First-principles data

We ran r2SCAN meta-GGA on Eu$_2$CaO$_3$ (C2/c) and found that its magnetic moment is 2.33 μB per atom. We ran DFT (PBE) on RhKO$_2$ (R$\bar{3}$m) and found that its magnetic moment is 0.00 μB per atom. When CoNi3 (P63/mmc) is calculated with DFT (PBE), the magnetic moment is 0.94 μB per atom. Experiment gives Co0.25Ni0.75 (alloy, Fm-3m) a saturation moment per atom of 0.89 μB. We ran r2SCAN+U+rVV10 on V2Br5Cl (P1) and found that its magnetic moment is 0.00 μB per atom.